Simulation summary

Q: What does HSE06 give for Si-site Ge complexed with O-site C (GeSi–CO) in low quartz (silica) (charge 0, spin 1, about C1 symmetry, nucleus: O with 2 Si at 1.61 to 1.62 Å, 2.78 Å from the atom with the most spin)?
A: The smallest-magnitude principal value of the ¹⁷O hyperfine tensor is -0.21 MHz, the ¹⁷O HFC principal value Aii (second largest in magnitude) is 0.81 MHz, the ¹⁷O principal hyperfine coupling constant (largest in magnitude) is -6.74 MHz and the core contribution to the ¹⁷O Fermi contact term is 2.09 MHz.

Task: estimate the HSE06 result for O-site F complexed with O-site F (FO–FO) in monoclinic hafnium oxide (charge -1, spin 1/2, on the O site with 3 Hf at a mean 2.08 Å and the O site with 3 Hf at a mean 2.08 Å, about C1 symmetry, nucleus: O with 3 Hf at 2.02 to 2.09 Å, 3.64 Å from the atom with the most spin).
Answer: smallest-magnitude principal value of the ¹⁷O hyperfine tensor -7.98 MHz, ¹⁷O HFC principal value Aii (second largest in magnitude) -8.60 MHz, ¹⁷O principal hyperfine coupling constant (largest in magnitude) -22.8 MHz and core contribution to the ¹⁷O Fermi contact term 3.36 MHz